formula, symmetry, case, theory, result
Br2Cl3F3, Cm, -2.4% uniaxial strain along [010], PBE+D3(BJ), first-shell Br bond distance (max.) 2.207 angstrom; average strain perpendicular to the loading direction 0.129 %
β-SiBr4, -, under 1 GPa pressure, r2SCAN+D3(BJ), first-shell Br bond distance (max.) 2.191 angstrom; relative volume change -9.225 %
demicheleite-(Br) (BiSBr), -, +2.4% [001] uniaxial strain, PBE+D3(BJ), first-shell Br bond distance (max.) 3.052 angstrom; average strain perpendicular to the loading direction -0.678 %
orthorhombic CsGeI2Br, Pmmm, -, DFT-PBE, first-shell Br bond distance (max.) 2.764 angstrom
SiS2-type BeBr2, -, -1.5% [001] uniaxial strain, PBE+D3(BJ), first-shell Br bond distance (max.) 2.185 angstrom; average strain perpendicular to the loading direction 0.346 %
orthorhombic ordered CsSnCl1.5Br1.5, Pmm2, -, DFT-r2SCAN, first-shell Br bond distance (max.) 3.108 angstrom
orthorhombic Pb3WO5BrCl, Cmcm, -3% (010) biaxial strain, DFT-r2SCAN, first-shell Br bond distance (max.) 3.147 angstrom; out-of-plane strain normal to (010) 4.733 %
orthorhombic Pd3AlPb2Br2, Imm2, under 3 GPa pressure, rev-vdW-DF2, first-shell Br bond distance (max.) 2.868 angstrom; relative volume change -8.211 %